{"compound": "YRhPtPd", "space_group": "Pmmm, #47", "system": "keeping the ScRhPtPd lattice", "method": "optB88-vdW", "density of states within about 0.2 eV of the Fermi level [states/eV per atom]": 0.989, "mean Fermi velocity [10⁵ m/s]": 3.578}
{"compound": "Y2SbSe", "space_group": "R-3m", "method": "mBEEF", "density of states within about 0.2 eV of the Fermi level [states/eV per atom]": 0.358, "mean Fermi velocity [10⁵ m/s]": 6.947}